DFT results

Ge1 Sc1 in Cmcm
functional: r2SCAN
modulus of rigidity: 64 GPa
Young's modulus E: 157 GPa

B4 Nb3 Re2 Ti1 in Pmm2
functional: r2SCAN
modulus of rigidity: 136 GPa
Young's modulus E: 350 GPa

alpha-Sr$_3$(PO$_4$)$_2$
functional: r2SCAN
modulus of rigidity: 49 GPa
Young's modulus E: 126 GPa

Hf2Rh5Ga in Pbam
functional: r2SCAN
modulus of rigidity: 102 GPa
Young's modulus E: 265 GPa

Al8 Ge10 Tc9 in Cm
functional: r2SCAN
modulus of rigidity: 136 GPa
Young's modulus E: 328 GPa

Cu2 Ga1 in R3m
functional: r2SCAN
modulus of rigidity: 68 GPa
Young's modulus E: 176 GPa

K1 Nb1 O2 in P6$_3$/mmc
functional: r2SCAN
modulus of rigidity: 97 GPa
Young's modulus E: 241 GPa

F2 O1 Ru1 in P6/mmm
functional: r2SCAN
modulus of rigidity: 33 GPa
Young's modulus E: 80 GPa

O12 Te2 Ti3 in P321
functional: r2SCAN
modulus of rigidity: 42 GPa
Young's modulus E: 105 GPa

AlAsS4 in P-42c
functional: r2SCAN
modulus of rigidity: 8 GPa
Young's modulus E: 20 GPa

Au1 Ge1 Ni6 in P4/mmm
functional: r2SCAN
modulus of rigidity: 70 GPa
Young's modulus E: 188 GPa

sillenite Bi$_{12}$AlO$_{20}$
functional: r²SCAN+rVV10
modulus of rigidity: 33 GPa
Young's modulus E: 85 GPa

reedmergnerite (NaSi$_3$BO$_8$)
functional: r²SCAN+rVV10
modulus of rigidity: 47 GPa
Young's modulus E: 117 GPa

Cu1 O12 Rb1 U2 V2 in P2$_1$/c
functional: r2SCAN
modulus of rigidity: 17 GPa
Young's modulus E: 45 GPa

KNaBa$_4$C$_{12}$H$_7$ in P3m1
functional: r2SCAN
modulus of rigidity: 48 GPa
Young's modulus E: 116 GPa

ordered Hg$_{0.375}$Zn$_{0.625}$SnP$_2$ in C2
functional: r²SCAN+rVV10
modulus of rigidity: 39 GPa
Young's modulus E: 99 GPa

Li1 Nb1 S1 Se1 in P6$_3$mc
functional: r²SCAN+rVV10
modulus of rigidity: 58 GPa
Young's modulus E: 140 GPa

Al2 Ni3 Si3 in Pmmn
functional: r2SCAN
modulus of rigidity: 89 GPa
Young's modulus E: 228 GPa

Sc3GaB4 in P-6m2
functional: r2SCAN
modulus of rigidity: 102 GPa
Young's modulus E: 247 GPa

Co3 Si1 Ti2 in P6$_3$/mmc
functional: r2SCAN
modulus of rigidity: 100 GPa
Young's modulus E: 260 GPa

Al1 Cr1 Ge1 Ni1 O6 in R3
functional: r²SCAN+U
modulus of rigidity: 124 GPa
Young's modulus E: 316 GPa

Al1 Cu1 Li2 in F$\bar{4}$3m
functional: r2SCAN
modulus of rigidity: 37 GPa
Young's modulus E: 91 GPa

Cr1 Cs2 F6 In1 in Fm$\bar{3}$m
functional: r2SCAN
modulus of rigidity: 15 GPa
Young's modulus E: 40 GPa

Si6 Ti2 W1 in P6$_2$22
functional: r2SCAN
modulus of rigidity: 154 GPa
Young's modulus E: 360 GPa